DFT results

## gaseous WO(NMe2)⁺, cation of: (dimethylamido)oxotungsten
ωB97M-V//ωB97X-D3(BJ) results
remark: a ground state's spin is unsure; spin-contaminated
GS spin multiplicity: 1

## antipolar o-HfO2 (Pbca) with 3.12% Mg cation substitution compensated by 1.56% vacancies on the O sublattice, εxx = εyy = +2% referred to the polar phase's (111) plane, this phase's own lowest-energy orientation, one SQS realization, Hf31MgO63
DFT-LDA results
remark: not checked against measurements
pseudocubic lattice parameter, shortest axis: 5.004 angstrom
bpc (apc ≤ bpc ≤ cpc): 5.043 angstrom
largest pseudocubic lattice parameter: 5.222 angstrom

## hydroxylated m-ZrO2(001) (7.5 bridging OH nm⁻²), etch step *Zr + *OH + HF(g) → *Zr-F + H2O(g) (HF turning OH into H2O), A = 1.07 nm² per surface cell
rev-vdW-DF2//r2SCAN+rVV10 results
remark: not checked against measurements; other bonds change too
E_rxn at the best site found, isolated reactants to isolated products: -0.46 eV

## GaAs (gallium arsenide) in F-43m, No. 216, under (110)[001] shear, all other stress components relaxed
DFT (r2SCAN) results
E_strain at shear strain γ = 1.4%: 0.8 meV atom⁻¹
E_strain at shear strain γ = 3.5%: 5.2 meV atom⁻¹
E_strain at shear strain γ = 7%: 21.0 meV atom⁻¹
E_strain at shear strain γ = 10.5%: 47.1 meV atom⁻¹
E_strain at shear strain γ = 14%: 83.6 meV atom⁻¹
E_strain at shear strain γ = 17.5%: 130.2 meV atom⁻¹

## adsorbate-free Ru (0001) facet, surface Ru atom (bonded to 9 Ru, and to O of the adsorbate; level with the adsorbate-free surface's top heavy atom; one of 2 alike) beside intact adsorbed benzaldehyde, θ = 0.99 nm⁻²
r2SCAN+rVV10 results
minimum bond distance r_min(Ru–Ru): 2.58 angstrom
longest Ru-Ru bond distance: 2.77 angstrom
length of the Ru-O bond to the adsorbed species: 2.40 angstrom

## a-InGaZnO4, 13 O atoms (those within 4 Å of the defect) at interstitial H (charge -1; as H on metal; nearest metals Zn at 1.7 Å, Ga at 1.7 Å, Ga at 3.1 Å, In at 3.4 Å and In at 3.4 Å)
DFT (r2SCAN) results
remark: not checked against measurements; a learned potential made the glass; usually not the lowest form at this charge; includes a lasting rearrangement of the glass; without the cell's charged background, about 0.2 eV higher per unit of positive charge
mean O 1s binding energy shift in the initial-state approximation, relative to the same atoms without the defect: -0.26 eV

## HfO2:(Sc,P) in the polar Pca2₁ phase, on 9.38% and 9.38% of cation sites respectively, fully relaxed, one Hf26Sc3P3O64 special quasirandom structure (SQS), single-domain, x_1 along the long axis and x_3 along P, with P referenced to fluorite
DFT-LDA results
remark: not checked against measurements
piezoelectric coefficient e31: -0.82 C m⁻²
piezoelectric coefficient e32: -1.03 C m⁻²
piezoelectric coefficient e15: 0.04 C m⁻²
piezoelectric coefficient e24: 0.78 C m⁻²

## gas-phase formation of SiH2ClOCH(CH3)2 and HCl from SiH2Cl2 and CH3CH(CH3)OH by protonolysis
transition-state theory with Eckart tunneling on ωB97M-V//ωB97X-D3(BJ) results
remark: this method missed its lab check on rates
log10 of the per-collision reaction probability at 100 °C in the high-pressure limit: -9.9
log10 of the per-collision reaction probability at 200 °C in the high-pressure limit: -9.1
log10 of the per-collision reaction probability at 300 °C in the high-pressure limit: -8.6
log10 of the per-collision reaction probability at 400 °C in the high-pressure limit: -8.2

## isolated neutral Nb–Xe atom pair, lowest-energy state found, μ > 0 for Xe(δ+) polarity
scalar-relativistic r2SCAN results
electric dipole moment at an internuclear distance of 0.35 Å: -2.87 D
electric dipole moment at an internuclear distance of 0.4 Å: -3.87 D
electric dipole moment at an internuclear distance of 0.45 Å: -3.51 D
electric dipole moment at an internuclear distance of 0.5 Å: -2.76 D
electric dipole moment at an internuclear distance of 0.6 Å: 0.85 D
electric dipole moment at an internuclear distance of 0.7 Å: 1.66 D

## interstitial O2 in amorphous InGaZnO_x (In:Ga:Zn = 5:1:3), averaged over sites bordering voids, Fermi level at the bottom of the conduction band, O2 gas as reference
DD-PBE0 results
remark: a learned potential made the glass; not checked against measurements, and a related check on crystals missed; without dispersion
defect formation energy E^f[X^q] for q = 0: 1.13 eV
defect formation energy E^f[X^q] for q = -1: 0.29 eV
defect formation energy E^f[X^q] for q = -2: -0.07 eV

## bare HfO2(001) (monoclinic, rearranged, 8.5 HF adsorbed per nm²), removal of one surface atom as H2O(g), A = 1.05 nm² per surface cell
HSE06//r2SCAN+rVV10 results
remark: not checked against measurements; a rebuilt layer, which a real surface needn't reach; an upper bound
ΔE_rem (minimum over sites found, any ligands supplied by the surface): 0.54 eV

## Zr(NEtMe)4 adsorbed on hydroxylated hexagonal La2O3(0001), with 10.0 OH per nm², molecular adsorbate, areal density 0.83 nm⁻²
RPBE-D3//r2SCAN+rVV10 results
remark: not checked against measurements; one of several forms of this termination; the surface is metastable, as it has a lower form; a bond of the surface opens
adsorption energy E_ads (negative = exothermic): -1.76 eV

## reaction Rh(cod)(Cp)* → Rh(cyclo[CCH2CH2CHCHCH2CH2CH])(Cp)* + H* on Rh(211), cod: 1,5-cyclooctadiene
rev-vdW-DF2 results
stretched C-H bond length in the TS geometry (bond breaking): 1.56 angstrom
magnitude of the imaginary frequency at the transition state in the rigid-slab approximation: 741 1/cm
net Bader charge of the adsorbate at the transition state: -0.15 e
zero-point energy correction to the forward activation energy: -0.11 eV

## a-SiO2 (4.1 OH/nm²), reaction O-[C4H12NSi]* + WF6 → O-WF5* + [C4H12NSi]F at a full inhibitor layer of bis(dimethylamino)dimethylsilane (bound by SiMe2(NMe2)2 + H* → SiC4H12N* + C2H7N; 2.1 per nm²), 1.45 nm² supercell, gas pressure 10 Pa
transition-state theory on r2SCAN+rVV10 results
remark: not checked against measurements; one patch of a glass that a learned potential made; the slab has a lower form; with estimated vibrations
log₁₀ of the Arrhenius prefactor for the surface reaction starting from the adsorbed state, in s⁻¹, at 400 °C: 10.5
log10 of the forward rate constant from the adsorbed state (s⁻¹) at 400 °C: -0.7

## β-Si3N4(0001) with 6.0 NH2 and 6.0 NH per nm², reaction N-H* + AlMe2(OiPr) → N-AlMe(OiPr)* + CH4 (first ligand exchange), 1.50 nm² cell
RPBE//r2SCAN+rVV10 results
remark: not checked against measurements
pre-reaction adsorption energy, negative when bound: -0.41 eV
reaction energy from separated reactants to separated products: -0.83 eV
energy of the separated products relative to the separated reactants, at the best site found: -0.75 eV
product-complex energy relative to the separated reactants (products adsorbed, not yet desorbed): -0.64 eV
energy required to desorb the gaseous product: -0.19 eV

## bare (110) face of tungsten, reaction [C5H14NSi]* + TaCl5 → Cl* + [C5H14NSi]TaCl4* at a full inhibitor layer of (dimethylamino)trimethylsilane (bound by SiMe3(NMe2) → SiC5H14N* + ½ H2; 2.0 per nm²), 1.48 nm² supercell, gas pressure 10 Pa
transition-state theory on r2SCAN+rVV10 results
remark: not checked against measurements; an unconfirmed saddle; its electronic state is in doubt; other bonds change too; the product can fall back, so it assumes a further step that takes 1 s; with estimated vibrations
log10 of the net rate per site in s⁻¹ at 250 °C, for this reaction in the absence of competing ones: -0.4
log10 of the net rate per site in s⁻¹ at 400 °C, for this reaction in the absence of competing ones: -0.6
log10 of the net rate per site in s⁻¹ at 550 °C, for this reaction in the absence of competing ones: -2.1

## a-Al2O3 (7.2 OH/nm²), Al atom (bonded to 3 C, and to O of the surface) of intact adsorbed AlEt3, θ = 0.90 nm⁻²
r2SCAN ΔSCF on r2SCAN+rVV10 geometries results
remark: its lab check passed, but had no case like this; one small patch, and a learned potential made the glass; the surface is metastable, as it has a lower form
Al 2p3/2 binding energy shift relative to the substrate peak: -2.33 eV
Al 2p3/2 CLS in the initial-state approximation, relative to the substrate peak: -2.24 eV
final-state relaxation term in BE(Al 2p3/2) − BE(substrate Al 2p3/2): -0.09 eV

## amorphous In-Zn oxide (In:Zn = 1:5), O atom (bonded to 4 Zn; 2.85 Å from the defect) at an O vacancy holding two H (charge 0; as two H on metals; the missing O was bonded to 1 In and 3 Zn; nearest metals Zn at 2.0 Å, Zn at 2.1 Å, In at 2.4 Å, Zn at 2.6 Å and Zn at 2.6 Å)
DFT (r2SCAN) results
remark: not checked against measurements; a learned potential made the glass; with the core hole its sign may differ
initial-state oxygen 1s core-electron binding energy minus its mean value in the film without defects: 0.29 eV
initial-state ΔBE(O 1s) vs. the same atom without the defect: -0.09 eV

## isolated neutral Rh–Tl atom pair, lowest state found, head-on (180° c.m. scattering), c.m. energies
scalar-relativistic r2SCAN results
remark: not checked against measurements; lacks spin-orbit coupling, which matters here
distance of closest approach r0 at E = 1 eV: 2.015 angstrom
distance of closest approach r0 at E = 3 eV: 1.920 angstrom
distance of closest approach r0 at E = 10 eV: 1.741 angstrom
distance of closest approach r0 at E = 30 eV: 1.525 angstrom
distance of closest approach r0 at E = 100 eV: 1.253 angstrom

## hydrogenated amorphous silicon nitride (SiN:H) with 20% H (modelled as Si44N62H26), one He atom, at one cell's bottleneck, in a ring of 8 Si and 8 N atoms, centred 1.79 Å from the nearest atom of the undisturbed glass, closest contact He to H 1.99 Å
PBE0-D3(BJ) on r2SCAN+rVV10 geometries results
remark: not checked against measurements; the glass is a bond-switching model
activation energy of permeability (peak of the lowest-barrier path across the glass, gas-phase reference): 0.65 eV
overall diffusion barrier along the optimal minimum-energy path (MEP) through the glass, referenced to the lowest-energy site: 0.61 eV

## the reaction NO* → N* + O* on Mo/Si-terminated tetragonal MoSi2(110)
RPBE//rev-vdW-DF2 results
energy barrier for the surface reaction from the adsorbed initial state: 0.03 eV

## c-silicon, substitutional antimony atom complexed with a carbon interstitial, charge 0, Cs symmetry, local vibrational mode: the 2nd highest of 3, mainly a stretch of Si-C
DFT (r2SCAN) results
harmonic frequency: 887 1/cm
harmonic vibrational frequency (64-site supercell, single k-point): 881 1/cm
vibrational frequency in the harmonic approximation with the defect's C labelled as ¹³C rather than ¹²C: 861 1/cm
harmonic wavenumber for ²⁸Si → ³⁰Si substitution at a site 1.77 Å from the C atom of the defect: 882 1/cm

## Ni4La3Si4 in Immm, No. 71, crystal structure from r²SCAN, cell edges a, b, c in order of increasing length
LAK results
product of bulk resistivity and electron mean free path for current along a, with constant mean free path: 12.6 ×10⁻¹⁶ Ω m²
product of bulk resistivity and electron mean free path for current along b, with constant mean free path: 15.0 ×10⁻¹⁶ Ω m²
ρ₀λ product along c (constant mean free path approximation): 25.1 ×10⁻¹⁶ Ω m²
ρλ (constant λ, from direction-averaged σ): 16.1 ×10⁻¹⁶ Ω m²

## surface dissociation step SiClI2* + * → SiI2* + Cl* on Co/Si-terminated CoSi(100)
harmonic transition-state theory on r2SCAN+rVV10//rev-vdW-DF2 results
remark: the same calculation in rev-vdW-DF2 missed its lab check on barriers; the slab's lower magnetic state isn't used
base-10 logarithm of the forward reaction rate constant in s⁻¹ at 200 °C: 8.6
base-10 logarithm of the forward reaction rate constant in s⁻¹ at 300 °C: 9.3
base-10 logarithm of the forward reaction rate constant in s⁻¹ at 400 °C: 9.8
log10 of the site-normalized backward rate constant in s⁻¹ at unit coverages, 300 °C: 6.8